harmonic transition-state theory on optB88-vdW//rev-vdW-DF2 predicts that the reaction Ru(PhEt)(chd)* → Ru(cyclo[C(CHCH3)CHCHCHCHCH])(chd)* + H* on Ru(0001) precovered with 10.1 H per nm² (1.59 nm² cell, PhEt: ethylbenzene, chd: 1,3-cyclohexadiene) (remark: the same calculation in rev-vdW-DF2 missed its lab check on clean surfaces' barriers; the search may have missed a lower arrangement of the layer; may be too fast, as any rise to the separated fragments isn't counted) has a lg(k_fwd/s⁻¹) at 200 °C of 9.7, a lg(k_fwd/s⁻¹) at 300 °C of 10.3 and a lg(k_fwd/s⁻¹) at 400 °C of 10.8.
harmonic transition-state theory on rev-vdW-DF2 gives the reaction MoCp2Cl2* → Mo(cyclo[CCHCHCHCH])CpCl2* + H* on Mo(110) (remark: this method missed its lab check on barriers; it probably has a faster way to split; no saddle, as the path falls straight to the products; further bonds break past the saddle) a lg(k_fwd/s⁻¹) at 200 °C of 13.0, a lg(k_fwd/s⁻¹) at 300 °C of 13.1, a lg(k_fwd/s⁻¹) at 400 °C of 13.1, a log10 of the backward rate constant in site⁻¹ s⁻¹ at 300 °C and unit coverages of -20.7 and a common logarithm of the reaction probability per molecule striking the surface from the gas at 300 °C of 0.0.